Simulation summary

## SrTlO$_{6}$I in P312, -2% uniaxial strain along [1-100]
HSE06 results
theoretical minimum vertical band gap: 3.447 eV
strain energy E$_{s}$: 2.186 meV per atom
tension-positive uniaxial stress: -2.233 GPa

## PbBi$_{2}$S$_{4}$ in R$\bar{3}$m, -1% biaxial strain in the (0001) plane
GW (G0W0 from r²SCAN) results
theoretical minimum vertical band gap: 1.266 eV

## ordered In$_{0.875}$Ga$_{0.125}$Te$_{0.375}$Se$_{0.625}$ in P3m1, -1.5% biaxial strain in the (0001) plane
PBEsol+D3 results
theoretical minimum vertical band gap: 0.203 eV

## Zr3TiO8 in P-43m, +1.2% biaxial strain in the (001) plane
LDA+U results
theoretical minimum vertical band gap: 3.550 eV